First-principles data

hybrid DFT (HSE06) predicts that rhombohedral SrNi2Al in R-3m, no. 166 has an elastic-constant Debye temperature TD of 295.2 K.
PET-OMAD-S (machine-learned potential) predicts that hexagonal ScNb2B6 in P6/mmm, no. 191 has a mean atomic volume of 9.2 Å³/atom.
PBEsol+DMFT gives tetragonal Tl2MnSnS4 in I-42m, no. 121 a maximum dynamically screened moment of a d shell in the paramagnetic state of 4.774 μ_B and a maximum short-time (τ = 0) d-shell moment of 4.798 μ_B.
AM05 predicts that B2 cobalt aluminide in Pm-3m, no. 221 (remark: without LO-TO splitting) has a maximum zone-center phonon frequency (no LO-TO splitting) of 346 cm-1.